Computed values

HSE gives the (0001) surface of WSiGe in P3212 (4.5 Å film) a calculated band gap Eg of 0.00 eV.